{"compound": "monoclinic AgHgI3 (silver mercury iodide)", "space_group": "C2/m, No. 12", "method": "r²SCAN+rVV10", "V/N [Å³ per atom]": 36.8}
{"compound": "monoclinic Li5GeP3", "space_group": "P21/c, No. 14", "method": "r²SCAN", "V/N [Å³ per atom]": 15.9}
{"compound": "monoclinic PrYCl3 (praseodymium yttrium chloride)", "space_group": "C2/m, No. 12", "method": "r²SCAN+rVV10", "V/N [Å³ per atom]": 27.4}
{"compound": "monoclinic K2Th2PuTe6 (potassium thorium plutonium telluride)", "space_group": "C2/m, No. 12", "method": "r²SCAN+rVV10", "V/N [Å³ per atom]": 39.7}
{"compound": "parabrandtite (Ca2Mn(AsO4)2·2H2O)", "method": "r²SCAN+U", "V/N [Å³ per atom]": 10.8}
{"compound": "rhombohedral SrMn(SeO4)2", "space_group": "R-3, No. 148", "method": "r²SCAN+U", "V/N [Å³ per atom]": 13.2}
{"compound": "tetragonal Ta-Ni compound TaNi8", "space_group": "I4/mmm, No. 139", "method": "r²SCAN", "V/N [Å³ per atom]": 11.2}
{"compound": "monoclinic Sb2OF8", "space_group": "P2/c, No. 13", "method": "r²SCAN+rVV10", "V/N [Å³ per atom]": 13.7}
{"compound": "monoclinic Ag-Al compound Ag4Al5", "space_group": "Cm, No. 8", "method": "r²SCAN", "V/N [Å³ per atom]": 16.4}
{"compound": "Rh5ZnGa6", "space_group": "Immm", "method": "r²SCAN", "V/N [Å³ per atom]": 13.9}
{"compound": "PtCu2Al6", "space_group": "Immm", "method": "r²SCAN", "V/N [Å³ per atom]": 16.2}
{"compound": "monoclinic Ba2Fe3B5 (barium iron boride)", "space_group": "C2, No. 5", "method": "r²SCAN", "V/N [Å³ per atom]": 14.2}